DFT results

Task: estimate the harmonic transition-state theory on rev-vdW-DF2 result for the reaction Ru(Me-amd)(CO)* → Ru(Me-amd)* + CO* on Ru/Si-terminated CsCl-type RuSi(110) (Me-amd: N,N'-dimethylacetamidinate) (remark: this method missed its lab check on barriers).
Answer: log10(k_1/s⁻¹), forward step, T = 200 °C 3.0, log10(k_1/s⁻¹), forward step, T = 300 °C 4.6, log10(k_1/s⁻¹), forward step, T = 400 °C 5.8 and log10(k_rev/s⁻¹) at 300 °C, per site at unit coverages 8.7

Task: estimate the harmonic transition-state theory on RPBE//rev-vdW-DF2 result for the reaction Ta((CH3)3CN)(N(CH3)2)2N* → Ta((CH3)3CN)(N(CH3)2)2* + N* on N-terminated ε-TaN(10-11) (remark: no saddle was found on the path).
Answer: log10(k_1/s⁻¹), forward step, T = 200 °C 0.6, log10(k_1/s⁻¹), forward step, T = 300 °C 2.6, log10(k_1/s⁻¹), forward step, T = 400 °C 4.0 and log10(k_rev/s⁻¹) at 300 °C, per site at unit coverages 4.2

Q: What does harmonic transition-state theory on rev-vdW-DF2 give for CH3NHCH* dissociation to CH3NHC* + H* at the (10-11) surface of ruthenium (remark: this method missed its lab check on barriers)?
A: The log10(k_1/s⁻¹), forward step, T = 200 °C is 10.8, the log10(k_1/s⁻¹), forward step, T = 300 °C is 11.3, the log10(k_1/s⁻¹), forward step, T = 400 °C is 11.7 and the log10(k_rev/s⁻¹) at 300 °C, per site at unit coverages is 4.1.

Q: What does harmonic transition-state theory on RPBE//rev-vdW-DF2 give for the reaction SiCH3* + H* → CH4* + Si* on Si-terminated TiSi(210) (axes b < c < a) (remark: a lower path, on which other bonds change too, may exist)?
A: The log₁₀(k_1/s⁻¹), forward step, per site with θ = 1 for each adsorbed reactant, T = 200 °C is -4.7, the log₁₀(k_1/s⁻¹), forward step, per site with θ = 1 for each adsorbed reactant, T = 300 °C is -1.4, the log₁₀(k_1/s⁻¹), forward step, per site with θ = 1 for each adsorbed reactant, T = 400 °C is 1.0 and the log10(k_rev/s⁻¹) at 300 °C, per site at unit coverages is -5.6.